{"compound": "ZnAg4Mg2Ba", "space_group": "R-3m", "system": "(11-20) facet, 11.5 Å thick layer", "method": "PET-OMAD-S (machine-learned potential)", "specific surface energy [J m-2]": 0.7}
{"compound": "SrLaAgSe3", "space_group": "P21/m", "system": "(001) surface, 9.7 Å film", "method": "DFT-PBEsol", "specific surface energy [J m-2]": 0.4}